DFT results

Q: What does r2SCAN give for a tin-vacancy complex in diamond cubic elemental silicon [Fd-3m] (overall spin moment 1 μB when the defect charge is +1, 2 μB when it is 0) (remark: it has rearranged away from the named sites; the spin is unsure; depends on the cell's size; this method missed its lab check)?
A: The E(+1/0) - E_VBM is 0.11 eV and the E_CBM - E(+1/0) is 0.67 eV.

Q: What does r2SCAN+rVV10 on r2SCAN geometries give for brittle cleavage parallel to the (0001) crystallographic plane of SiO2 (silicon(IV) oxide) [P3121] (α-quartz prototype, cleavage plane between layers spaced by 0.54 Å, terminating species O on each side) (remark: not checked against measurements)?
A: The unrelaxed cleavage energy (total for both faces) is 7.27 J m⁻² and the peak cohesive stress in unrelaxed cleavage, approximated by the stress at r2SCAN's peak-stress opening is 57.4 GPa.

Task: estimate the transition-state theory on optB88-vdW//r2SCAN+rVV10 result for tricarbonyl(trimethylenemethane)ruthenium adsorbed on a full inhibitor layer of benzenethiol (bound by PhSH + NH2* → C6H5S* + NH3; 3.4 per nm²), less one molecule per cell, on amorphous Si3N4, surface groups: 4.3 NH2/nm² + 4.3 NH/nm² (supercell area 1.16 nm², p_gas = 10 Pa) (remark: not checked against measurements; one patch of a glass that a learned potential made; the slab has a lower form; with estimated vibrations).
Answer: base-10 logarithm of the equilibrium fractional coverage of the intact adsorbate at 250 °C, without reactions -7.8

Q: What does r2SCAN ΔSCF on r2SCAN+rVV10 geometries give for a C atom (bonded to 2 H, C and Al; one of 2 alike) of intact adsorbed AlEt3 on bare TiN (100) substrate (adsorbed at an areal density of 0.86/nm²) (remark: not checked against measurements)?
A: The initial-state part of the C 1s shift (relative to C bonded to 2 H, C and Al in gaseous AlEt3, after adding the adsorbate-free surface's work function) is -0.17 eV.

Q: What does r2SCAN on r2SCAN+rVV10 geometries give for a free-standing (211) film of 5 cation layers cut from antipolar orthorhombic (Pbca) ZrO2 (indexed on a 10.1 × 5.3 × 5.1 Å cell, at -1.5% biaxial strain, bare) (remark: not checked against measurements)?
A: The surface energy per unit area (mean of both faces, relative to the equally strained crystal) is 1.17 J m⁻², the total energy referenced to the zero-strain bulk monoclinic phase (space group P21/c) is 386.6 meV per cation, the parent-crystal energy at the film's strain, referenced to the bulk monoclinic P21/c phase at zero strain is 65.3 meV per cation and the absolute electrostatic potential energy difference between the vacuum regions on either side of the slab is 0.00 eV.

Q: What does r2SCAN give for an interstitial N2 molecule in amorphous InGaZnO4 (cooled at 270 K/ps) (at a site beside a void where it rests at charge 0 as an N2 molecule, with N bonded to no metal, and N bonded to no metal, Fermi level at the conduction band minimum, against N2 gas) (remark: a learned potential made the glass; not checked against measurements; without dispersion; one site in one model)?
A: The E_form, charge state 0 is 0.47 eV.

Task: estimate the rev-vdW-DF2 result for CH3CH(CH3)CHC(CH3)CH3* → CH3C(CH3)CHC(CH3)CH3* + H* on Ru(0001) (remark: not checked against measurements).
Answer: reaction energy relative to isolated adsorbed species, without coadsorbate interactions -0.55 eV

Task: estimate the r2SCAN ΔSCF result for an O atom (of a hydroxyl; neighbours Ga at 1.88 Å (which has 5 O), In at 2.42 Å (5 O); H at 0.972 Å; 0.97 Å from the defect) at interstitial H (charge -1; as a hydroxyl; nearest metals Ga at 2.4 Å, In at 2.8 Å, In at 2.9 Å, In at 3.1 Å and Ga at 3.1 Å) in amorphous indium gallium zinc oxide with an atomic ratio of In:Ga:Zn = 3:2:1 (remark: a learned potential made the glass; metals trap two of the electrons, and in HSE06 such forms are almost never as stable as charge +1; includes a lasting rearrangement of the glass; without the cell's charged background, about 0.2 eV higher per unit of positive charge).
Answer: O 1s core-level shift (CLS) from the mean O binding energy in the pristine film 0.97 eV

Task: estimate the optB88-vdW//rev-vdW-DF2 result for SiH4 adsorbed on Mo(110) precovered with 5.3 Cl per nm² (1.12 nm² cell) (remark: the same calculation in rev-vdW-DF2 missed its lab check on clean surfaces; the layer rearranges into a higher form than its reference, and a lower one may exist; it may split as it lands; an adsorbed state may be short-lived).
Answer: adsorption energy relative to that on the clean surface (positive = destabilized) 0.83 eV

Q: What does LAK + Landauer transport give for C in fcc Cu (at the Σ7 (321)[-111] STGB) (solute in interstitial positions, 1.05 per nm² of boundary area) (remark: the same calculation in r2SCAN missed its lab check on pure metals' clean boundaries; may not be converged)?
A: The added area-specific resistance vs. the undoped boundary is 0.12 fΩ m², the Sharvin-corrected specific resistance is 0.282 fΩ m², the average probability of electron reflection is 24.4 % and the Landauer conductance per unit area is 0.8634 ×10¹⁵ S/m².

Task: estimate the r2SCAN result for zinc replacing aluminum in corundum (aluminum(III) oxide) (charge -1, atom: Al with 6 O at 1.90 to 1.92 Å, 2.7 Å from the defect).
Answer: Al Bader charge q (ground state) 2.52 e and Al Bader charge variation ΔQ with respect to the perfect lattice 0.00 e

Q: What does RPBE + dilute-defect thermodynamics with r2SCAN vibrations give for Rh vacancy in RhSi [P213] (remark: the same calculation in r2SCAN missed its lab check on diffusion in compounds)?
A: The log10 ceq (per lattice site) at 400 °C, stoichiometric composition is -7.0, the log10 of the equilibrium defect site fraction (per lattice site) at 400 °C, 0.2 at.% Rh excess is -11.5 and the log10 of the equilibrium defect site fraction (per lattice site) at 400 °C, 0.2 at.% Si excess is -2.4.

Q: What does rev-vdW-DF2 give for an adlayer of EtCp on Si-terminated CoSi2(111) (1.49 nm² cell)?
A: The eΦ at an adsorbate coverage of 2.7 per nm² is 3.59 eV, the mean Bader partial charge summed over each adsorbate, at 2.7 adsorbates per square nanometer is -0.80 e, the eΦ at an adsorbate coverage of 4.0 per nm² is 4.29 eV, the mean Bader partial charge summed over each adsorbate, at 4.0 adsorbates per square nanometer is -0.59 e, the eΦ at an adsorbate coverage of 4.7 per nm² is 4.05 eV and the mean Bader partial charge summed over each adsorbate, at 4.7 adsorbates per square nanometer is -0.59 e.

Task: estimate the HSE06 result for an O vacancy in amorphous In-Ga-Zn oxide (In:Ga:Zn = 3:1:1) (168-atom sample no. 1, Fermi level at the conduction band minimum, against ½O2) (remark: a learned potential made the glass; not checked against measurements).
Answer: formation energy at the most stable site in charge state +2 1.64 eV and formation energy at the most stable site in charge state 0 2.53 eV

Q: What does r2SCAN give for an H atom (neighbours Zn at 1.62 Å (which has 3 O), Zn at 1.84 Å (4 O); nearest O at 2.38 and 2.72 Å) at an O vacancy holding two H (charge 0; as two H on metals; the missing O was bonded to 2 In, 1 Ga and 1 Zn; nearest metals In at 2.1 Å, In at 2.1 Å, Ga at 2.3 Å, Zn at 2.8 Å and Ga at 3.3 Å) in amorphous indium gallium zinc oxide with an atomic ratio of In:Ga:Zn = 3:1:2 (remark: such values missed their lab check, which had only other elements; a learned potential made the glass; includes a lasting rearrangement of the glass)?
A: The ²H QCC (C_Q) is 0.053 MHz and the electric field gradient asymmetry parameter is 0.37.

Q: What does r2SCAN+rVV10 give for pseudomorphic Ta on Mg(0001)?
A: The ε_min relative to the film's own bcc (110) (tensile > 0) is -3.6 %, the algebraically larger principal epitaxial strain, with the film's own bcc (110) as the unstrained reference (tensile positive) is 18.1 % and the film strain from lattice misfit, fcc (111) at the same volume per atom as the unstrained state (positive for tension) is 8.2 %.

Q: What does B3LYP-D4/C-PCM with no outer waters give for aqueous [NiF2(H2O)4] (octahedral, triplet)?
A: The length of the O–H bond to the most positive H atom is 0.971 Å, the vibrational ZPE is 264.1 kJ/mol and the coordination number of Ni is 6.

Q: What does r2SCAN give for nitrogen substituting for oxygen in amorphous indium gallium zinc oxide (In:Ga:Zn = 1:3:2) (charge +1, as N bonded to an O, with O bonded to Ga at 1.87 Å, Zn at 2.16 Å, and N bonded to Ga at 1.91 Å, Ga at 1.92 Å, In at 2.33 Å) (remark: a learned potential made the glass)?
A: The R_O-N is 1.504 Å, the harmonic wavenumber of the highest localised defect vibration (host immobilised) is 846 cm⁻¹, the Bader effective charge of that O is -0.86 e and the Bader effective charge of that N is -0.96 e.

Q: What does ωB97M-V//ωB97X-D3(BJ) give for gaseous CoCl(OH)⁻ (anion of: chloro(hydroxo)cobalt)?
A: The spin degeneracy of the electronic ground state is 3.

Q: What does r2SCAN+rVV10//rev-vdW-DF2 give for CH2/t-WSi2(112) (Si-terminated) (remark: the same calculation in rev-vdW-DF2 missed its lab check; the surface itself rearranges)?
A: The E_f (vs. CH4(g), H2(g)) is 0.51 eV.

Q: What does r2SCAN + Landauer transport give for oxygen as an impurity at the asymmetrical 52.2° (3 -4 0)//(2 -11 10) boundary (Σ = 75) in NiAl with the CsCl structure (lowest arrangement found, 3.25 solute atoms per nm²) (remark: this method missed its lab check on pure metals' clean boundaries; a lower structure may exist; may depend on the cell's size; may not be converged)?
A: The Sharvin-corrected specific resistance is 1.01 fΩ m², the ⟨R⟩ for electrons impinging from the (3 -4 0) grain is 50.9 %, the ⟨R⟩ for electrons impinging from the (2 -11 10) grain is 51.3 % and the Landauer conductance per unit area is 0.5038 ×10¹⁵ S/m².

Q: What does ωB97M-V without VV10//ωB97X-D3(BJ) give for gaseous PH(tBu) (name: (tert-butyl)hydridophosphorus) (remark: not checked against measurements)?
A: The mean static electronic polarizability ⟨α⟩ is 11.8 Å³.

Task: estimate the DD-PBE0 on HSE06 geometries result for fluorine replacing oxygen in polar orthorhombic hafnium(IV) oxide [Pca21] (charge 0, spin 1/2, on the O site with 3 Hf at a mean 2.10 Å, about C1 symmetry, nucleus: O with 3 Hf at 2.03 to 2.17 Å, 2.17 Å from the atom with the most spin) (remark: this charge is never the stable one; the electron may be partly the host's own).
Answer: a_iso(¹⁷O) -13.5 MHz, A_dip(¹⁷O) (A∥ = A_iso + 2A_dip) -5.41 MHz, electric quadrupole interaction constant eQV_zz/h of O-17 1.95 MHz and local spin population from Voronoi analysis 0.071 electrons

Task: estimate the rev-vdW-DF2 result for Al(CH3)2Cl(ads) + Ti(CH3)Cl3(ads) → Al(CH3)2Cl2(ads) + Ti(CH3)Cl2(ads) on Al-terminated γ-TiAl(110) (remark: this method missed its lab check; the saddle is only one stage's, and another may be higher; DFT didn't follow the whole path).
Answer: Ea relative to separately adsorbed reactants 0.86 eV